{"formula": "gadolinium-doped AlN, hexagonal BN-like polymorph with planarity enforced, 16.7% cation-site doping", "case": "wz (0001) in-plane lattice, ε_∥ = -3%, 1 SQS, Al40Gd8N48", "xc": "LDA", "remark": "not checked against measurements", "film energy relative to the wurtzite-type film [meV per formula unit]": 551.6}
{"formula": "Co_i (intralayer) in free-standing monolayer 1T-PtSe2", "xc": "r2SCAN+rVV10", "remark": "depends on the cell's size; not checked against measurements", "binding energy of the free neutral atom to the sheet (positive if bound) [eV]": 3.08}